Calculations on the gas-phase reaction Hf(MeCp)2(CH3)2 + Si(OH)2(OSiH3)2 → Hf(OSi(OH)(OSiH3)2)(MeCp)2(CH3) + CH4 (second reactant: a molecular model of a geminal silanol; surface modeled: silica) with ωB97X-D3(BJ) yield an entropy of reaction at 298 K and 1 bar of -69.9 J/(mol K) and a reaction zero-point energy change ΔE_ZPE of 2.9 kJ/mol.

With r²SCAN, we obtain for an O vacancy with one H 2.5 Å away (charge 0; as H on metal; the missing O was bonded to 2 In and 2 Zn; the metals nearest to the vacant site are In at 2.3 Å, Zn at 2.4 Å, Zn at 2.4 Å, In at 2.8 Å and Zn at 2.9 Å) in am-InGaZnO4 (remark: not checked against measurements; a learned potential made the glass; it may ionize in a larger cell; this form is never the stable one in HSE06) an rms EPR linewidth ΔB_rms (whole pattern, In, Ga and H hyperfine structure) of 538.6 mT, a square root of the second central moment of the full EPR spectrum due to In, Ga and H hyperfine interactions without the nucleus contributing most of 51.7 mT and a spin delocalization (participation ratio, fraction of the ~170-atom cell) of 0.060.